Computed values

Crystal & System & Method & Remark & Energy change on desorption of the etch product [eV] \\
\hline
GaF$_3$(01-12) with an extra GaF$_3$ formula unit & reaction Ga(NMe2)* + 2 F* → GaF2(NMe2)(g) at the added Ga atom (originally bonded to 6 F), 2.01 nm² cell & r2SCAN+rVV10 & not checked against measurements; a state may be metastable & 3.60 \\
fluorinated α-Al2O3(0001), with 10.2 F per nm² & reaction Al(acnac)3* → Al vacancy + Al(acnac)3(g) (acnac = 4-iminopent-2-en-2-olate) at a top Al atom (originally bonded to 3 F and 3 O), in a rebuilt form of the surface, 1.37 nm² cell & ωB97M-V//r2SCAN+rVV10 & not checked against measurements; a state may be metastable; crowded by its periodic images; the surface has many rebuilt forms, and lower ones may exist & 6.87 \\
LiF(100) facet & reaction Li(N2H4)* + F* → Li vacancy + LiF(N2H4)(g) at a top Li atom (originally bonded to 5 F), 1.18 nm² cell & HSE06-D3(BJ)//r2SCAN+rVV10 & not checked against measurements & 3.75 \\
α-AlF$_3$ (11-20) & reaction AlBr* + 2 F* → Al vacancy + AlF2Br(g) at a top Al atom (originally bonded to 5 F), 1.39 nm² cell & r2SCAN+rVV10 & not checked against measurements & 4.22 \\
CoCl$_2$(10-14) with an extra CoCl$_2$ formula unit & reaction Co(NMe3)* + 2 Cl* → CoCl2(NMe3)(g) at the added Co atom (originally bonded to 4 Cl), 1.49 nm² cell & HSE06-D3(BJ)//r2SCAN+rVV10 & not checked against measurements & 2.10 \\
chlorinated monoclinic HfO2(-111), with 9.2 Cl per nm² & reaction Hf(CF3COO)4* → Hf vacancy + Hf(CF3COO)4(g) at a top Hf atom (originally bonded to 4 O and 3 Cl), 1.31 nm² cell & r2SCAN+rVV10 & not checked against measurements; includes the strain of a crowded layer; may include a rearrangement of the surface & 3.43 \\
HfF$_4$(-111) facet & reaction HfH2* + 2 F* → Hf vacancy + HfH2F2(g) at a top Hf atom (originally bonded to 6 F), 1.78 nm² cell & ωB97M-V//r2SCAN+rVV10 & not checked against measurements & 3.00 \\
CuCl(110) facet & reaction Cu(NH3)* + Cl* → Cu vacancy + CuCl(NH3)(g) at a top Cu atom (originally bonded to 3 Cl), 1.60 nm² cell & r2SCAN+rVV10 & not checked against measurements; the whole slab distorted, so it may not be the real surface & 1.93 \\
fluorinated rutile SnO2(110), with 9.3 F per nm² & reaction Sn(tfac)4* → Sn vacancy + Sn(tfac)4(g) (tfac = trifluoroacetylacetonate) at a top Sn atom (originally bonded to 5 O and 1 F), 1.29 nm² cell & HSE06-D3(BJ)//r2SCAN+rVV10 & not checked against measurements; a state may be metastable; crowded by its periodic images; sensitive to the slab's thickness; the last uptake includes an O atom's return to its site & 2.44 \\
CuBr(110) & reaction CuCl* → Cu vacancy + CuCl(g) at a top Cu atom (originally bonded to 3 Br), 1.78 nm² cell & ωB97M-V//r2SCAN+rVV10 & not checked against measurements; the whole slab distorted, so it may not be the real surface & 2.86 \\
HfF$_4$(-111) facet & reaction Hf(CH3)* + 3 F* → Hf vacancy + HfF3(CH3)(g) at a top Hf atom (originally bonded to 6 F), 1.78 nm² cell & HSE06-D3(BJ)//r2SCAN+rVV10 & not checked against measurements & 2.67 \\
bare β-Ga2O3(010) & reaction Ga(SCH3)3* + 3 H* (on O) → Ga vacancy holding 3 H + Ga(SCH3)3(g) at a top Ga atom (originally bonded to 3 O), 1.37 nm² cell & r2SCAN+rVV10 & not checked against measurements; a state may be metastable; the surface is metastable, as it has a lower form & 4.23 \\
F-terminated m-ZrO$_2$(-111) (18.0 F nm⁻²) & reaction ZrCl* + 3 F* → Zr vacancy + ZrF3Cl(g) at a top Zr atom (originally bonded to 6 F; already out on the surface, 6.4 Å from its lattice site), in a rebuilt form of the surface, 1.33 nm² cell & RPBE//r2SCAN+rVV10 & not checked against measurements; the surface has many rebuilt forms, and lower ones may exist; the surface is metastable, as it has a lower form & 0.81 \\
LaF3(0001) & reaction La(PEt3)* + 3 F* → La vacancy + LaF3(PEt3)(g) at a top La atom (originally bonded to 9 F), 1.33 nm² cell & ωB97M-V//r2SCAN+rVV10 & not checked against measurements & 6.65 \\
SnF4(001) & reaction Sn(tfac)2* + 2 F* → Sn vacancy + SnF2(tfac)2(g) (tfac = trifluoroacetylacetonate) at a top Sn atom (originally bonded to 6 F), 1.65 nm² cell & r2SCAN+rVV10 & not checked against measurements & 3.81 \\
ZnF2(110) & reaction Zn(N2H4)2* + 2 F* → Zn vacancy + ZnF2(N2H4)2(g) at a top Zn atom (originally bonded to 5 F), 1.65 nm² cell & r2SCAN+rVV10 & not checked against measurements; a state may be metastable & 4.90 \\
clean (111) surface of Cu$_2$O & reaction CuCl(PMe3)* + H* (on O) → Cu vacancy holding 1 H + CuCl(PMe3)(g) at a top Cu atom (originally bonded to 1 O), 1.24 nm² cell & rev-vdW-DF2//r2SCAN+rVV10 & not checked against measurements; a state may be metastable; its electronic state is in doubt & 2.28 \\
MnCl2(10-14) & reaction Mn(NMe3)* + 2 Cl* → Mn vacancy + MnCl2(NMe3)(g) at a top Mn atom (originally bonded to 5 Cl), 1.58 nm² cell & ωB97M-V//r2SCAN+rVV10 & not checked against measurements & 3.06 \\
ZrF$_4$ in the amorphous phase & reaction Zr(NMe2)2* + 2 F* → Zr vacancy + ZrF2(NMe2)2(g) at a top Zr atom (originally bonded to 6 F), 1.39 nm² cell & RPBE//r2SCAN+rVV10 & not checked against measurements; a state may be metastable; one site of one small amorphous model & 0.86 \\
fluorinated (111)-oriented slab of bixbyite Y$_2$O$_3$ with 3.1 × 10¹⁴ fluorine atoms per cm² & reaction Y(TMEDA)* + 3 F* → Y vacancy + YF3(TMEDA)(g) (TMEDA = tetramethylethylenediamine) at a top Y atom (originally bonded to 3 O and 3 F), 1.94 nm² cell & rev-vdW-DF2//r2SCAN+rVV10 & not checked against measurements & 6.59 \\
BaF$_2$(111) facet & reaction Ba(CO)2* + 2 F* → Ba vacancy + BaF2(CO)2(g) at a top Ba atom (originally bonded to 7 F), 1.48 nm² cell & RPBE//r2SCAN+rVV10 & not checked against measurements; a state may be metastable & 3.81 \\
α-PdCl$_2$ (110) & reaction Pd(NMe2)2* → Pd vacancy + Pd(NMe2)2(g) at a top Pd atom (originally bonded to 4 Cl), 1.55 nm² cell & RPBE//r2SCAN+rVV10 & not checked against measurements & 2.93 \\
SrF$_2$(111) facet & reaction Sr(CH3COO)* + F* → Sr vacancy + SrF(CH3COO)(g) at a top Sr atom (originally bonded to 7 F), 1.29 nm² cell & ωB97M-V//r2SCAN+rVV10 & not checked against measurements & 6.29 \\
ScF$_3$(100) surface at a six-coordinate site & reaction Sc(NMe2)* + 2 F* → Sc vacancy + ScF2(NMe2)(g) at a top Sc atom (originally bonded to 6 F), 1.62 nm² cell & RPBE//r2SCAN+rVV10 & not checked against measurements; includes a rearrangement of the surface; the vacancy's form may be peculiar to r2SCAN+rVV10 & 3.68 \\